Computed values

We ran PBE on Co2IrTiSi4 in Pm, #6 (at 16 GPa) and found that its density of states within about 0.2 eV of the Fermi energy is 0.653 states/eV per atom.